Simulation summary

Q: What does DFT (r2SCAN) give for ordered SnTe₁.₅Se₀.₅ (R3̄m, #166)?
A: The Voigt–Reuss–Hill shear modulus is 11.68 GPa, the Hill-averaged Young's modulus is 30.68 GPa, the elastic stiffness coefficient c11 is 44.49 GPa, the elastic stiffness coefficient c12 is 25.82 GPa, the elastic stiffness coefficient c13 is 14.04 GPa and the elastic stiffness coefficient c33 is 50.37 GPa.

Q: What does PET-MAD-S 1.6 (machine-learned potential) give for ordered Ge₀.₈Sn₀.₂ (I4̄m2, #119)?
A: The Voigt–Reuss–Hill shear modulus is 31.35 GPa, the Hill-averaged Young's modulus is 79.05 GPa, the elastic stiffness coefficient c11 is 99.97 GPa, the elastic stiffness coefficient c12 is 26.71 GPa, the elastic stiffness coefficient c13 is 38.81 GPa and the elastic stiffness coefficient c33 is 86.62 GPa.

Q: What does SevenNet-l3i5 (machine-learned potential) give for Sc2ZnAl (P4/mmm)?
A: The Voigt–Reuss–Hill shear modulus is 24.92 GPa, the Hill-averaged Young's modulus is 67.81 GPa, the elastic stiffness coefficient c11 is 102.9 GPa, the elastic stiffness coefficient c12 is 61.09 GPa, the elastic stiffness coefficient c13 is 77.70 GPa and the elastic stiffness coefficient c33 is 91.83 GPa.

Task: estimate the SevenNet-l3i5+D3(BJ) (machine-learned potential) result for spinel Hf₃N₄.
Answer: Voigt–Reuss–Hill shear modulus 63.98 GPa, Hill-averaged Young's modulus 173.0 GPa, elastic stiffness coefficient c11 248.4 GPa, elastic stiffness coefficient c12 167.5 GPa and elastic stiffness coefficient c44 86.97 GPa

Q: What does SevenNet-l3i5 (machine-learned potential) give for CsRbFCl (P4mm)?
A: The Voigt–Reuss–Hill shear modulus is 3.83 GPa, the Hill-averaged Young's modulus is 10.42 GPa, the elastic stiffness coefficient c11 is 24.69 GPa, the elastic stiffness coefficient c12 is 11.37 GPa, the elastic stiffness coefficient c13 is 6.31 GPa and the elastic stiffness coefficient c33 is 16.79 GPa.

Q: What does PET-OMat-S (machine-learned potential) give for Nb3Si4As2 (C222)?
A: The Voigt–Reuss–Hill shear modulus is 107.4 GPa and the Hill-averaged Young's modulus is 262.8 GPa.

Task: estimate the MACE-MPA-0 (machine-learned potential) result for Fe₃Pt₂Ni₇ (Pmmm, #47).
Answer: Voigt–Reuss–Hill shear modulus 101.7 GPa and Hill-averaged Young's modulus 263.7 GPa

Task: estimate the PET-OMat-S (machine-learned potential) result for Fe₂CoNi (P6̄m2, #187).
Answer: Voigt–Reuss–Hill shear modulus 105.0 GPa, Hill-averaged Young's modulus 270.8 GPa, elastic stiffness coefficient c11 382.2 GPa, elastic stiffness coefficient c12 182.0 GPa, elastic stiffness coefficient c13 85.54 GPa and elastic stiffness coefficient c33 466.9 GPa

Task: estimate the DFT (r2SCAN) result for ordered Sc₀.₅Al₀.₅N (P4/mmm, #123).
Answer: Voigt–Reuss–Hill shear modulus 183.8 GPa, Hill-averaged Young's modulus 436.2 GPa, elastic stiffness coefficient c11 502.3 GPa, elastic stiffness coefficient c12 56.71 GPa and elastic stiffness coefficient c13 139.7 GPa

Q: What does PET-OMat-S (machine-learned potential) give for fcc Fe (Fm-3m) (remark: not the ground state)?
A: The Voigt–Reuss–Hill shear modulus is 99.24 GPa, the Hill-averaged Young's modulus is 226.5 GPa, the elastic stiffness coefficient c11 is 164.6 GPa, the elastic stiffness coefficient c12 is 75.45 GPa, the elastic stiffness coefficient c44 is 168.2 GPa and the ν_VRH is 0.141.
In the lab, it shows a Young's modulus of 120 GPa (austenite (fcc), 1185 K, dynamic technique), a C11 of 154 GPa (fcc, 1428 K), a C12 of 122 GPa (γ (fcc), single crystal, 1428 K, adiabatic, approximate) and a C44 of 77 GPa (γ (fcc), single crystal, 1428 K, adiabatic, approximate). In the lab, Fe (Im-3m) shows a shear modulus of 81.6 GPa (293 K) and a Poisson's ratio of 0.293 (293 K, soft).

Q: What does DFT (PBEsol) give for calcite-type AlBO₃ (R3̄c, #167)?
A: The Voigt–Reuss–Hill shear modulus is 143.2 GPa, the Hill-averaged Young's modulus is 352.1 GPa, the elastic stiffness coefficient c11 is 506.8 GPa, the elastic stiffness coefficient c12 is 145.4 GPa and the elastic stiffness coefficient c13 is 93.71 GPa.

Q: What does PET-OMAD-S+D3(BJ) (machine-learned potential) give for InGaSb2 (F-43m)?
A: The Voigt–Reuss–Hill shear modulus is 23.14 GPa, the Hill-averaged Young's modulus is 60.07 GPa, the highest phonon frequency at q = 0 for the cell used in the calculation is 208.1 cm^-1, the total-energy difference E − E(ordered P4̄m2) is 6.916 meV/atom, the ν_VRH is 0.298 and the theoretical Vickers hardness (H_v, empirical model) is 3.495 GPa.

Task: estimate the CHGNet 0.3.0 (machine-learned potential) result for Li₂VNbO₆ (R3, #146).
Answer: Voigt–Reuss–Hill shear modulus 44.22 GPa, Hill-averaged Young's modulus 111.7 GPa, elastic stiffness coefficient c11 143.7 GPa, elastic stiffness coefficient c12 40.68 GPa, elastic stiffness coefficient c13 49.79 GPa and elastic stiffness coefficient c33 140.6 GPa

Task: estimate the EAM (force field) result for TaCoTi (P3m1).
Answer: Voigt–Reuss–Hill shear modulus 30.29 GPa, Hill-averaged Young's modulus 84.89 GPa, elastic stiffness coefficient c11 219.8 GPa, elastic stiffness coefficient c12 111.7 GPa, elastic stiffness coefficient c13 88.08 GPa and elastic stiffness coefficient c33 274.1 GPa

Task: estimate the PET-OMat-S (machine-learned potential) result for Ca₂ZrPtO₆ (C2/m, #12).
Answer: Voigt–Reuss–Hill shear modulus 63.59 GPa, Hill-averaged Young's modulus 165.1 GPa, ν_VRH 0.298, speed of sound (longitudinal, polycrystalline) 5.970 km/s, speed of sound (shear waves, polycrystal) 3.204 km/s and Debye temperature (elastic) 460.2 K

Task: estimate the SevenNet-l3i5 (machine-learned potential) result for LiNbO3-type InFeO3 (R3c) (remark: not the ground state).
Answer: Voigt–Reuss–Hill shear modulus 60.90 GPa, Hill-averaged Young's modulus 162.6 GPa, elastic stiffness coefficient c11 275.6 GPa, elastic stiffness coefficient c12 146.4 GPa, elastic stiffness coefficient c13 113.4 GPa and elastic stiffness coefficient c33 205.7 GPa